Calculated properties

ZnRh2O4 (110) deposited on cubic ZrO2 (110) by r2SCAN+rVV10 -> work of separation per unit area 2.74 J m-2, shortest distance across the interface 1.94 Å, interface dipole 1.55 eV